Calculated properties

Crystal, Theory, Electronic permittivity by r2SCAN, observed
beta-vanadium pentoxide, r²SCAN, 6.11, V2O5 (Pmmn): electronic permittivity 4